Computed values

Q: What does HSE give for Li2ThSnSe4 (lithium thorium tin selenide) [#10]?
A: The computed smallest direct gap is 1.43 eV, the computed energy gap including spin-orbit interaction is 1.19 eV and the computed direct band gap with SOC is 1.43 eV.